Task: estimate the r2SCAN meta-GGA result for PbNi2V2O8 (space group R-3, No. 148).
Answer: total magnetic moment per atom 0.00 Bohr magnetons per atom

Q: What does DFT (PBEsol) give for Fe2Co3Ni3 (space group P4mm, No. 99) (+4.5% biaxial strain parallel to (110))?
A: The density of electronic states g(E) within roughly 0.2 eV on either side of the Fermi level is 0.920 states/eV per atom, the spin polarization near the Fermi level is -64.80 %, the largest atomic spin magnetic moment is 2.759 μ_B, the strain energy per atom is 51.95 meV/atom and the ⟨σ_∥⟩ (tension positive) is 16.49 GPa.

Q: What does DFT-LDA give for ordered ZnS0.5Se0.5 (space group P3m1, No. 156) (+1% biaxial strain parallel to (0001))?
A: The cell volume per atom is 20.8 Å^3/atom.

Task: estimate the DFT (PBEsol) result for half-Heusler VFeSb.
Answer: VRH shear modulus G 66.76 GPa, polycrystalline Young's modulus (Hill) 178.1 GPa, C11 309.6 GPa, C12 113.2 GPa and C44 51.34 GPa

Task: estimate the DFT (PBEsol) result for ordered W0.75Mo0.25O3 (space group Pmm2, No. 25) (-4.5% biaxial strain parallel to (001)).
Answer: longest center-to-vertex distance in the Mo coordination polyhedron 1.844 Å and strain perpendicular to the (001) plane 7.338 %

Q: What does DFT (PBE) give for a sheet of ZrMoSe4 (remark: doubtful: the result may have an error that comes from the set-up or the analysis)?
A: The vacuum work function is 5.60 eV.

Task: estimate the DFT (PBEsol) result for ordered Sn0.2Si0.8C (space group R3m, No. 160) (remark: doubtful: it includes the strain energy of another functional's geometry).
Answer: formation enthalpy 0.05 eV/atom

Q: What does r2SCAN meta-GGA give for rock-salt SnTe (space group Fm-3m)?
A: The unit cell dimension a is 6.371 Å, the ρ is 6.327 g cm⁻³, the avg. NN distance r_NN is 3.185 Å, the d_min(Sn–first shell) is 3.185 Å and the longest center-to-vertex distance in the Sn coordination polyhedron is 3.185 Å.
Experiment gives it a = 6.327 Å (NaCl type, tin-saturated) and a density of 6.48 g/cm³.

Task: estimate the DFT (PBE) result for LiAg (space group P3m1).
Answer: calculated bandgap energy 0.00 eV

Q: What does HSEsol give for ZnTiO3 (space group Pna21) (-1.5% biaxial strain in the (001) plane)?
A: The calculated minimum vertical band gap is 4.460 eV.
Experimentally, unstrained ZnTiO3 (R-3) has a band gap of 3.1 eV.

Task: estimate the DFT (PBE) result for gahnite (ZnAl2O4) (+3% biaxial (001) strain at constant perpendicular cell length).
Answer: effective mass of electrons 0.31 mₑ

Q: What does PBE+D3(BJ) give for BiSb3S3Te3 (space group R3m) (-3% uniaxial strain along [100])?
A: The unit cell dimension a is 4.035 Å, the c-axis length is 57.52 Å, the ρ is 6.345 g cm⁻³, the avg. NN distance r_NN is 2.819 Å, the d_min(Bi–first shell) is 2.725 Å and the longest center-to-vertex distance in the Bi coordination polyhedron is 2.745 Å.

Q: What does HSE06@PBE give for Li2ZrMoO6 (space group R3, No. 146) (P = 7.5 GPa)?
A: The calculated bandgap energy is 4.50 eV.

Q: What does revPBE give for TiCoNiSi6 (space group P3m1, No. 156) (P = 5 GPa)?
A: The density of electronic states g(E) within roughly 0.2 eV on either side of the Fermi level is 0.252 states/eV per atom.

Task: estimate the r2SCAN meta-GGA result for Sn2C3Si3 (space group P3m1).
Answer: ρ 4.278 g cm⁻³, avg. NN distance r_NN 2.039 Å, unit cell dimension a 3.657 Å, c-axis length 11.99 Å and average C-site bond length (4 nearest neighbors) 2.067 Å

Q: What does WC give for cubic CsPbF3 (space group Pm-3m) (remark: without LO-TO splitting)?
A: The highest optical phonon frequency at Γ is 205 cm^-1.